Task: estimate the r²SCAN+rVV10 result for In2Sn2O5 (P21/m).
Answer: volume per atom 15.8 A^3/atom

Q: What does DFT (r2SCAN) give for Mg3Mo (#2)?
A: The ΔHf is 0.07 eV per atom.

Task: estimate the DFT (r2SCAN) result for semi-Heusler copper manganese antimonide.
Answer: modulus of rigidity 39 GPa and Young's modulus (Y) 101 GPa

Task: estimate the optB86b-vdW result for silicon monoselenide (#62).
Answer: ΔHf -0.12 eV per atom

Q: What does DFT (r2SCAN) give for MnN3Nb2 (#63)?
A: The largest atomic magnetic moment is 3.83 μB, the spontaneous magnetization is 0.00 T, the magnitude of the spin polarization at the Fermi level is 0.00 % and the energy of the lowest non-ferromagnetic order relative to the ferromagnetic state is -118 meV per magnetic atom.

Q: What does r²SCAN+rVV10 give for Ge2Se7W (#3)?
A: The crystal density is 5.31 g/cm^3, the energy relative to competing phases is 50 meV/atom and the E_coh is 3.86 eV per atom.

Task: estimate the HSEsol result for AlLiSe4Sn (#82).
Answer: ΔHf -0.86 eV per atom

Q: What does DFT (r2SCAN) give for SrAgNbO4 (Cmc21)?
A: The volume per atom is 13.9 A^3/atom.

Task: estimate the r²SCAN+rVV10 result for O7Ta2Ti (#14) (spin-unpolarized).
Answer: crystal density 7.63 g/cm^3 and E_coh 7.35 eV per atom

Task: estimate the r²SCAN+U result for O4TiV (#12).
Answer: total magnetic moment per atom 0.00 Bohr magnetons per atom

Task: estimate the GW (G0W0@r²SCAN) result for PbSr3Te4 (#221) (start: r²SCAN).
Answer: calculated band gap 2.17 eV

Q: What does HSE06 with spin-orbit coupling give for Ba3Ge2Sn4 (#164)?
A: The HSE06+SOC band gap is 0.00 eV and the signed inversion gap at the HSE06 level (positive if normal, negative if inverted) is -0.86 eV.